According to r2SCAN+rVV10, single-layer ZrNCl in contact with NbS2 has a unrelaxed work of separation of 0.242 J/m², a spacing of 3.29 Å, a work function of the contact of 6.28 eV and a change of vacuum level on adding the sheet of -0.134 eV.